DFT results

According to harmonic transition-state theory on rev-vdW-DF2, the reaction Al(CH3)I* → AlI* + CH3* on Al/Sc-terminated Al3Sc(111) (remark: this method missed its lab check on barriers) has a log₁₀ of the forward rate constant kf (s⁻¹) at 200 °C of -0.3, a log₁₀ of the forward rate constant kf (s⁻¹) at 300 °C of 1.8, a log₁₀ of the forward rate constant kf (s⁻¹) at 400 °C of 3.3 and a log10 of the reverse rate constant in s⁻¹ at 300 °C, per site at unit coverages of 6.0.
According to harmonic transition-state theory on RPBE//rev-vdW-DF2, Mo(acac)2(ad) → Mo(acac)(ad) + acac(ad) on the (110) face of molybdenum (acac: acetylacetonate) (remark: only an estimate, as no saddle converged) has a log₁₀ of the forward rate constant kf (s⁻¹) at 200 °C of -2.6, a log₁₀ of the forward rate constant kf (s⁻¹) at 300 °C of 0.2, a log₁₀ of the forward rate constant kf (s⁻¹) at 400 °C of 2.2 and a log10 of the reverse rate constant in s⁻¹ at 300 °C, per site at unit coverages of -2.7.
At the harmonic transition-state theory on rev-vdW-DF2 level, scission of CH3N(CH2)CHCHN(CH2)CH3* into CH3N(CH2)CHCN(CH2)CH3* and H* on the (100) face of the δ phase of Ni2Si terminated by Ni (axes b < a < c) (remark: this method missed its lab check on barriers) shows a log₁₀ of the forward rate constant kf (s⁻¹) at 200 °C of 1.3, a log₁₀ of the forward rate constant kf (s⁻¹) at 300 °C of 3.5, a log₁₀ of the forward rate constant kf (s⁻¹) at 400 °C of 5.0 and a log10 of the reverse rate constant in s⁻¹ at 300 °C, per site at unit coverages of 9.5.
At the harmonic transition-state theory on rev-vdW-DF2 level, the reaction Si2* → 2 Si* on Ru(0001) (remark: this method missed its lab check on barriers; an adsorbate's atoms are at most weakly bonded to each other) shows a log₁₀ of the forward rate constant kf (s⁻¹) at 200 °C of 10.1, a log₁₀ of the forward rate constant kf (s⁻¹) at 300 °C of 10.5 and a log₁₀ of the forward rate constant kf (s⁻¹) at 400 °C of 10.8.
According to harmonic transition-state theory on RPBE//rev-vdW-DF2, surface decomposition of (CH3)3CN* to CH3C(CH2)(CH3)N* + H* on the Si termination of Mo3Si(110) has a log₁₀ of the forward rate constant kf (s⁻¹) at 200 °C of -1.8, a log₁₀ of the forward rate constant kf (s⁻¹) at 300 °C of 0.7, a log₁₀ of the forward rate constant kf (s⁻¹) at 400 °C of 2.4 and a log10 of the reverse rate constant in s⁻¹ at 300 °C, per site at unit coverages of 4.6.
According to harmonic transition-state theory on rev-vdW-DF2, the reaction AlH(CH3CH(CH3)O)* → Al(CH3CH(CH3)O)* + H* on Al-terminated Al3Ti(110) (remark: this method missed its lab check on barriers) has a log₁₀ of the forward rate constant kf (s⁻¹) at 200 °C of 5.0, a log₁₀ of the forward rate constant kf (s⁻¹) at 300 °C of 6.6, a log₁₀ of the forward rate constant kf (s⁻¹) at 400 °C of 7.7 and a log10 of the reverse rate constant in s⁻¹ at 300 °C, per site at unit coverages of 10.7.
At the harmonic transition-state theory on r2SCAN+rVV10//rev-vdW-DF2 level, the surface reaction AlCl3(ads) + CoCl2(ads) → AlCl4(ads) + CoCl(ads) on Al/Co-terminated CoAl(110) (remark: the same calculation in rev-vdW-DF2 missed its lab check on barriers; the energy of spin polarization is rev-vdW-DF2's; may be too high, as its change with spin is borrowed; only an estimate, as no saddle converged; the slab's lower magnetic state isn't used) shows a log10 of the forward rate constant in s⁻¹ at 200 °C, per site at unit coverages of 0.0, a log10 of the forward rate constant in s⁻¹ at 300 °C, per site at unit coverages of 2.1 and a log10 of the forward rate constant in s⁻¹ at 400 °C, per site at unit coverages of 3.6.
At the harmonic transition-state theory on RPBE//rev-vdW-DF2 level, the dissociation of CH3N* into CH2N* and H* on N-terminated ε-TaN(10-11) shows a log₁₀ of the forward rate constant kf (s⁻¹) at 200 °C of 4.3, a log₁₀ of the forward rate constant kf (s⁻¹) at 300 °C of 5.7, a log₁₀ of the forward rate constant kf (s⁻¹) at 400 °C of 6.8 and a log10 of the reverse rate constant in s⁻¹ at 300 °C, per site at unit coverages of 4.5.
According to harmonic transition-state theory on r2SCAN+rVV10//rev-vdW-DF2, the reaction CH3CH2C* → CH3CHC* + H* on Si-terminated tetragonal MoSi2(112) (remark: the same calculation in rev-vdW-DF2 missed its lab check on barriers) has a log₁₀ of the forward rate constant kf (s⁻¹) at 200 °C of 1.5, a log₁₀ of the forward rate constant kf (s⁻¹) at 300 °C of 3.5 and a log₁₀ of the forward rate constant kf (s⁻¹) at 400 °C of 5.0.
According to harmonic transition-state theory on RPBE//rev-vdW-DF2, CCHCCHCHCHCO* dissociation into CHCHCHCCHC* and CO* on Rh(111) has a log₁₀ of the forward rate constant kf (s⁻¹) at 200 °C of 8.6, a log₁₀ of the forward rate constant kf (s⁻¹) at 300 °C of 9.5, a log₁₀ of the forward rate constant kf (s⁻¹) at 400 °C of 10.2 and a log10 of the reverse rate constant in s⁻¹ at 300 °C, per site at unit coverages of 2.5.
According to harmonic transition-state theory on r2SCAN+rVV10//rev-vdW-DF2, the reaction W(OH)Cl4* + H* → WCl4* + H2O* on Si-terminated tetragonal WSi2(112) (remark: the same calculation in rev-vdW-DF2 missed its lab check on barriers; the surface itself rearranges; a lower path, on which other bonds change too, may exist; a much lower path may exist; only an estimate, as no saddle converged; a reactant or product has no intact minimum; further bonds break past the saddle) has a log10 of the forward rate constant in s⁻¹ at 200 °C, per site at unit coverages of -19.1, a log10 of the forward rate constant in s⁻¹ at 300 °C, per site at unit coverages of -13.4 and a log10 of the forward rate constant in s⁻¹ at 400 °C, per site at unit coverages of -9.5.
At the harmonic transition-state theory on rev-vdW-DF2 level, the elementary step SiCl3CH2CHCH2* → SiCl2CH2CHCH2* + Cl* at the Ni/Si-terminated (111) surface of NiSi (remark: this method missed its lab check on barriers) shows a log₁₀ of the forward rate constant kf (s⁻¹) at 200 °C of 4.3, a log₁₀ of the forward rate constant kf (s⁻¹) at 300 °C of 5.7, a log₁₀ of the forward rate constant kf (s⁻¹) at 400 °C of 6.7, a log10 of the reverse rate constant in s⁻¹ at 300 °C, per site at unit coverages of -4.8 and a common logarithm of the reaction probability per molecule striking the surface from the gas at 300 °C of 0.0.
At the harmonic transition-state theory on r2SCAN+rVV10//rev-vdW-DF2 level, CH3NH2* → CH2NH2* + H* on W(110) (remark: the same calculation in rev-vdW-DF2 missed its lab check on barriers) shows a log₁₀ of the forward rate constant kf (s⁻¹) at 200 °C of 6.3, a log₁₀ of the forward rate constant kf (s⁻¹) at 300 °C of 7.3, a log₁₀ of the forward rate constant kf (s⁻¹) at 400 °C of 8.0, a log10 of the reverse rate constant in s⁻¹ at 300 °C, per site at unit coverages of -0.3 and a common logarithm of the reaction probability per molecule striking the surface from the gas at 300 °C of 0.0.
According to harmonic transition-state theory on rev-vdW-DF2, the reaction Ti(CH3CH(CH3)O)2N* → Ti(CH3CH(CH3)O)2* + N* on N/Ti-terminated TiN(100) (remark: this method missed its lab check on barriers) has a log₁₀ of the forward rate constant kf (s⁻¹) at 200 °C of -15.6, a log₁₀ of the forward rate constant kf (s⁻¹) at 300 °C of -10.6, a log₁₀ of the forward rate constant kf (s⁻¹) at 400 °C of -7.1 and a log10 of the reverse rate constant in s⁻¹ at 300 °C, per site at unit coverages of 11.2.
At the harmonic transition-state theory on optB88-vdW//rev-vdW-DF2 level, the reaction MoH(NH3)Cp2* → MoH(NH2)Cp2* + H* on Mo/N-terminated β-Mo2N(001) (remark: the same calculation in rev-vdW-DF2 missed its lab check on barriers) shows a log₁₀ of the forward rate constant kf (s⁻¹) at 200 °C of 0.6, a log₁₀ of the forward rate constant kf (s⁻¹) at 300 °C of 2.6, a log₁₀ of the forward rate constant kf (s⁻¹) at 400 °C of 4.0 and a log10 of the reverse rate constant in s⁻¹ at 300 °C, per site at unit coverages of -5.1.
At the harmonic transition-state theory on r2SCAN+rVV10//rev-vdW-DF2 level, the reaction PF2O* → PF2* + O* on Co(0001) (remark: the same calculation in rev-vdW-DF2 missed its lab check on barriers) shows a log₁₀ of the forward rate constant kf (s⁻¹) at 200 °C of -0.4, a log₁₀ of the forward rate constant kf (s⁻¹) at 300 °C of 1.9, a log₁₀ of the forward rate constant kf (s⁻¹) at 400 °C of 3.5 and a log10 of the reverse rate constant in s⁻¹ at 300 °C, per site at unit coverages of 5.4.